compound; symmetry; system; functional; remark; result; measured
orthorhombic Au6Ag5; Immm, orthorhombic; on the lattice of Au6Cu5; r2SCAN; -; density of electronic states g(E) within roughly 0.4 eV on either side of the Fermi level 0.248 states/eV per atom; -
tetragonal ZrTiPt10P2; I4/mmm, tetragonal; on the lattice of TiAlPt10P2; r2SCAN; -; density of electronic states g(E) within roughly 0.4 eV on either side of the Fermi level 0.445 states/eV per atom; -
tetragonal MnFe5Al6; P4/mmm, tetragonal; +2.25% shear strain between [110] and [001]; rMS-RPBEl; -; "density of electronic states g(E) within roughly 0.4 eV on either side of the Fermi level 0.924 states/eV per atom; near-EF spin polarization -61.55 %; largest on-site spin moment 2.383 μB"; -
triclinic C4N5Se3; P-1, triclinic; -; LDA; doubtful: the average over energy may be far from the value at the Fermi level itself, and can even change the other way; density of electronic states g(E) within roughly 0.4 eV on either side of the Fermi level 0.189 states/eV per atom; -
monoclinic CaLaY2Te4; P2/m, monoclinic; -; PBEsol; -; density of electronic states g(E) within roughly 0.4 eV on either side of the Fermi level 0.523 states/eV per atom; -
orthorhombic HfRuGe; Pnma, orthorhombic; +1% biaxial strain in the (100) plane; r2SCAN+SOC; -; density of electronic states g(E) within roughly 0.4 eV on either side of the Fermi level 0.336 states/eV per atom; -
hexagonal VCo3; P6_3/mmc, hexagonal; -; LDA; -; density of electronic states g(E) within roughly 0.4 eV on either side of the Fermi level 1.072 states/eV per atom; -
monoclinic La4GeP2Se; P2/m, monoclinic; -; SG4; -; density of electronic states g(E) within roughly 0.4 eV on either side of the Fermi level 0.345 states/eV per atom; -
orthorhombic Mg3HfTi2Ag6; Cmmm, orthorhombic; -2% uniaxial strain along [100]; MS-PBEl; -; "density of electronic states g(E) within roughly 0.4 eV on either side of the Fermi level 0.578 states/eV per atom; near-EF spin polarization 16.84 %; largest on-site spin moment 1.012 μB"; -
MnPd2; Fmmm; -; rMGGAC; -; "density of electronic states g(E) within roughly 0.4 eV on either side of the Fermi level 0.389 states/eV per atom; largest on-site spin moment 4.085 μB"; MnPd2 (orthorhombic, Pnma): ordered moment = 4 μB (powder, for Mn, sample with 32 at% Mn, neutron diffraction)
In4SeS; P-3m1; -; r2SCAN+rVV10; -; density of electronic states g(E) within roughly 0.4 eV on either side of the Fermi level 0.258 states/eV per atom; -
tetragonal Ta7TiAu4; I4mm, tetragonal; -; HSE06; -; density of electronic states g(E) within roughly 0.4 eV on either side of the Fermi level 0.642 states/eV per atom; -
tetragonal CoZr4N5; I4/m, tetragonal; spins alternating (001) planes; PBEsol; -; "density of electronic states g(E) within roughly 0.4 eV on either side of the Fermi level 0.355 states/eV per atom; largest on-site spin moment 2.012 μB"; -
La4Ni6Au2SiGe7; I-42m; -; r2SCAN+rVV10; -; density of electronic states g(E) within roughly 0.4 eV on either side of the Fermi level 0.526 states/eV per atom; -
orthorhombic NbPdSi; Pnma, orthorhombic; +2% biaxial strain in the (001) plane; r2SCAN+SOC; -; density of electronic states g(E) within roughly 0.4 eV on either side of the Fermi level 0.523 states/eV per atom; -
tetragonal Ba5SrLa2In8; I4/mmm, tetragonal; +2% biaxial strain in the (100) plane; HSE06; -; "density of electronic states g(E) within roughly 0.4 eV on either side of the Fermi level 0.550 states/eV per atom; E_strained − E_unstrained 6.312 meV per atom; half-trace of the in-plane stress tensor (compression negative) 1.328 GPa"; -
orthorhombic LaTiO3; -; +2.25% shear strain between [010] and [001]; r2SCAN; -; "density of electronic states g(E) within roughly 0.4 eV on either side of the Fermi level 0.479 states/eV per atom; E_strained − E_unstrained 1.452 meV per atom; shear stress τ 1.683 GPa"; -
Mg2MoN3; C2/c; -; AM05; -; density of electronic states g(E) within roughly 0.4 eV on either side of the Fermi level 0.178 states/eV per atom; -
monoclinic Ti4CoNi3Si4; Pm, monoclinic; -4.5% uniaxial strain along [010], other dimensions held; LDA; -; density of electronic states g(E) within roughly 0.4 eV on either side of the Fermi level 0.606 states/eV per atom; -
trigonal V2Sn3SSe9; P3m1, trigonal; -; rev-vdW-DF2; -; "density of electronic states g(E) within roughly 0.4 eV on either side of the Fermi level 0.448 states/eV per atom; near-EF spin polarization 65.03 %; largest on-site spin moment 1.341 μB"; -
U3O8; P-31m; -; HSE06; doubtful; "density of electronic states g(E) within roughly 0.4 eV on either side of the Fermi level 0.223 states/eV per atom; near-EF spin polarization 100 %"; -
orthorhombic Lu6AsS4; Cmcm, orthorhombic; -; HSE06; -; density of electronic states g(E) within roughly 0.4 eV on either side of the Fermi level 0.395 states/eV per atom; -
trigonal NbWCo10; P312, trigonal; at 3 GPa; r2SCAN; -; "density of electronic states g(E) within roughly 0.4 eV on either side of the Fermi level 1.004 states/eV per atom; near-EF spin polarization -56.25 %; largest on-site spin moment 1.616 μB"; -
monoclinic Au7Ag2In2; C2/m, monoclinic; -0.5% uniaxial strain along [001]; WC; -; density of electronic states g(E) within roughly 0.4 eV on either side of the Fermi level 0.305 states/eV per atom; -
rhombohedral Nb6Cr7; R-3m, rhombohedral; -; PBEsol; -; density of electronic states g(E) within roughly 0.4 eV on either side of the Fermi level 1.040 states/eV per atom; -
orthorhombic Hf6Zn4CdSi; Cmmm, orthorhombic; -; vdW-DF-cx; -; density of electronic states g(E) within roughly 0.4 eV on either side of the Fermi level 0.713 states/eV per atom; -
Nb3Mo13; Amm2; -; r2SCAN; doubtful; density of electronic states g(E) within roughly 0.4 eV on either side of the Fermi level 0.471 states/eV per atom; -
rhombohedral RuCo2Ni2Si10; R3m, rhombohedral; -; MS-PBEl; -; density of electronic states g(E) within roughly 0.4 eV on either side of the Fermi level 0.261 states/eV per atom; -
NbCrW4CN5; Pm; -; PBEsol; -; "density of electronic states g(E) within roughly 0.4 eV on either side of the Fermi level 0.397 states/eV per atom; near-EF spin polarization 22.22 %; largest on-site spin moment 1.793 μB"; -
orthorhombic HfZrAg; Immm, orthorhombic; -; PBEsol; -; "density of electronic states g(E) within roughly 0.4 eV on either side of the Fermi level 0.662 states/eV per atom; ΔE vs. P4/mmm order 3.237 meV per atom"; -
cubic Ca6VSO7; F-43m, cubic; -; LDA; doubtful: the average over energy may be far from the value at the Fermi level itself, and can even change the other way; density of electronic states g(E) within roughly 0.4 eV on either side of the Fermi level 0.279 states/eV per atom; -
monoclinic Pd5S5O3; Cm, monoclinic; on the lattice of Ni5S5O3; PBEsol; -; density of electronic states g(E) within roughly 0.4 eV on either side of the Fermi level 0.364 states/eV per atom; -